Calculated properties

- cubic AgLaYAl intermetallic (space group F-43m): MACE-MPA-0 (machine-learned potential) (remark: without LO-TO splitting) top zone-centre optical mode 186 cm^-1
- Ca2SeH2 (space group P-3m1): MACE-MPA-0 (machine-learned potential) (remark: without LO-TO splitting) top zone-centre optical mode 872 cm^-1
- trigonal Nb2Ta2CN (space group P3m1), under biaxial strain of -1% in the (11-20) plane: DFT-PBEsol (remark: without LO-TO splitting) top zone-centre optical mode 675 cm^-1
- tetragonal Zn2AgBO4 (space group I-42m): SevenNet-0 (machine-learned potential) (remark: without LO-TO splitting) top zone-centre optical mode 824 cm^-1
- hexagonal scandium hafnium nitride (ScHfN) (space group P-6m2): PET-OMAD-S (machine-learned potential) (remark: without LO-TO splitting) top zone-centre optical mode 586 cm^-1
- tetragonal Sr2NaSbO (space group P4/mmm): DFT-PBEsol (remark: without LO-TO splitting) top zone-centre optical mode 305 cm^-1
- cubic magnesium carbide (Mg2C) (space group Fm-3m), +2.25% biaxial (110) strain at constant perpendicular cell length: DFT-PBEsol (remark: without LO-TO splitting) top zone-centre optical mode 392 cm^-1
- rhombohedral manganese gallium boride (Mn2GaB6) (space group R-3m): DFT-PBEsol (remark: without LO-TO splitting) top zone-centre optical mode 914 cm^-1
- cubic MnCu2Al intermetallic (space group Fm-3m), in the unit cell of MnNi2Al: MACE-MPA-0 (machine-learned potential) (remark: without LO-TO splitting) top zone-centre optical mode 319 cm^-1
- tetragonal tantalum telluride (TaTe4) (space group P4/mcc), +1.6% strain applied along the [001] axis: optB88-vdW (remark: without LO-TO splitting) top zone-centre optical mode 169 cm^-1
- trigonal cadmium mercury zinc telluride (CdHgZnTe3) (space group P3m1): DFT-PBEsol (remark: without LO-TO splitting) top zone-centre optical mode 179 cm^-1
- Al3B2P3As2 (space group R3m): DFT-r2SCAN (remark: without LO-TO splitting) top zone-centre optical mode 743 cm^-1
- hexagonal magnesium zinc oxide (Mg3ZnO4) (space group P-6m2), at 6 gigapascals: DFT-PBEsol (remark: without LO-TO splitting) top zone-centre optical mode 594 cm^-1
- MoS3 (space group Pnma): rVV10 (remark: without LO-TO splitting) top zone-centre optical mode 520 cm^-1
- cubic LuSrBaAsO6 (space group F-43m): DFT-r2SCAN (remark: without LO-TO splitting) top zone-centre optical mode 772 cm^-1
- HgCd2STe2 (space group C2): DFT (LDA) (remark: without LO-TO splitting) top zone-centre optical mode 261 cm^-1
- triclinic HgAuAgSiSeTe3 (space group P1): DFT-PBEsol (remark: without LO-TO splitting) top zone-centre optical mode 381 cm^-1
- monoclinic OsCs2O2F4 (space group C2/m): r²SCAN+D3(BJ)-ATM (remark: without LO-TO splitting) top zone-centre optical mode 950 cm^-1
- tetragonal NiBiIn4 intermetallic (space group P4/mmm): DFT-PBEsol (remark: without LO-TO splitting) top zone-centre optical mode 180 cm^-1
- rhombohedral Ge2SeTe (space group R3m), +1.5% strain applied along the [1-100] axis: r²SCAN+rVV10 (remark: without LO-TO splitting) top zone-centre optical mode 216 cm^-1
- rhombohedral gold rhodium telluride (AuRhTe2) (space group R-3m): DFT-r2SCAN (remark: without LO-TO splitting) top zone-centre optical mode 231 cm^-1
- orthorhombic Ga4NP3 (space group Pmm2): DFT-HSE06 (remark: without LO-TO splitting) top zone-centre optical mode 567 cm^-1
- cubic NbCoPb intermetallic (space group F-43m), in the unit cell of NbIrPb: DFT-r2SCAN (remark: without LO-TO splitting) top zone-centre optical mode 181 cm^-1
- hexagonal nickel germanide (Ni2Ge) (space group P63/mmc), under biaxial strain of +1% in the (11-20) plane: DFT-HSE06 (remark: without LO-TO splitting) top zone-centre optical mode 300 cm^-1
- tetragonal tin silicide (Sn3Si7) (space group I-4m2), -1.5% biaxial (001) strain at constant perpendicular cell length: DFT-PBEsol (remark: without LO-TO splitting) top zone-centre optical mode 479 cm^-1
- cubic barium zirconium lead oxide (Ba4Zr3PbO12) (space group Im-3m), uniaxial strain ∥ [111]: +1.6%, transverse dimensions constant: DFT-PBEsol (remark: without LO-TO splitting) top zone-centre optical mode 740 cm^-1
- tetragonal strontium lanthanum aluminum oxide (SrLa2AlO) (space group P4/mmm): DFT-HSE06 (remark: without LO-TO splitting) top zone-centre optical mode 335 cm^-1
- rhombohedral Zn3SnSe3Te (space group R3m): PET-MAD-S 1.6 (machine-learned potential) (remark: without LO-TO splitting) top zone-centre optical mode 215 cm^-1
- triclinic PdSe2Br6 (space group P-1): rVV10 (remark: without LO-TO splitting) top zone-centre optical mode 253 cm^-1
- hexagonal barium lithium gold arsenide (Ba2LiAuAs2) (space group P-6m2): PET-OMat-S (machine-learned potential) (remark: without LO-TO splitting) top zone-centre optical mode 327 cm^-1
- tetragonal Nb8Mn intermetallic (space group I4/mmm): DFT-r2SCAN (remark: without LO-TO splitting) top zone-centre optical mode 224 cm^-1
- trigonal Sn3TiS6Te2 (space group P3m1), -3% strain applied along the [11-20] axis: rVV10 (remark: without LO-TO splitting) top zone-centre optical mode 330 cm^-1